α-cristobalite SiO2(101) with 4.9 single silanols per nm², etch step (*O)3Si(CH3) + H2O(g) → (*O)2Si(CH3)(OH) + *OH (H2O breaking the Si-O back bond), 1.63 nm² cell / rev-vdW-DF2//r²SCAN+rVV10 (remark: r2SCAN+rVV10 missed its lab check on barriers) / activation energy from the adsorbed state: 1.99 eV
β-Si3N4(10-10) with 4.5 NH2 and 4.5 NH per nm², etch step (*N)3Si(OH) + H2O(g) + H2O(g) → (*N)2Si(OH)2 + *NH + H2O(g) (H2O breaking the Si-N back bond, with a second H2O as the proton's relay), 1.32 nm² cell / HSE06-D3(BJ)//r²SCAN+rVV10 with a ωB97M-V cluster correction (remark: r2SCAN+rVV10 missed its lab check on barriers) / activation energy from the adsorbed state: 2.86 eV / E(TS) − E(separated reactants): 1.63 eV / backward activation energy E$_{a}$,b (adsorbed products as reference): 1.63 eV